DFT results

| Formula | Space group | Case | Functional | Remark | Result |
|---|---|---|---|---|---|
| LiF | Fm-3m | cleavage on the (210) plane, cut between atomic planes 0.89 Å apart, with Li and F outermost on both sides, reconstructed in a cell of 3.99 × 8.92 Å | r²SCAN+rVV10 on r²SCAN geometries | not checked against measurements | relaxed work of separation W_sep for the lowest-energy structure found with r2SCAN (both surfaces combined) 1.525 J/m2 |
| amorphous InGaZnO_x (In/Ga/Zn molar ratio 1/2/1) | - | O atom (bonded to 2 Ga and 2 Zn; 2.72 Å from the defect) at interstitial H (charge +1; as a hydroxyl; nearest metals Zn at 2.4 Å, Ga at 2.5 Å, In at 2.7 Å, Zn at 2.8 Å and Zn at 2.9 Å) | r2SCAN meta-GGA | such values missed their lab check; a learned potential made the glass | ¹⁷O NMR quadrupolar coupling parameter C_Q 2.29 MHz; asymmetry ηQ of the quadrupole coupling tensor 0.59 |